Simulation summary

transition-state theory on optB88-vdW//r2SCAN+rVV10 gives the reaction [C2H5O]* + MoO2Cl2 → Cl* + [C2H5O]MoO2Cl at a full inhibitor layer of ethanol (bound by EtOH → C2H5O* + ½ H2; 4.7 per nm²) on bare (111) face of copper (10 Pa gas pressure, 1.48 nm² cell) (remark: not checked against measurements; a higher saddle may lie on the way; with estimated vibrations) a log10 of the net turnover frequency in s⁻¹ at 250 °C, neglecting competing reactions of 4.2, a log10 of the net turnover frequency in s⁻¹ at 400 °C, neglecting competing reactions of 4.2 and a log10 of the net turnover frequency in s⁻¹ at 550 °C, neglecting competing reactions of 4.1.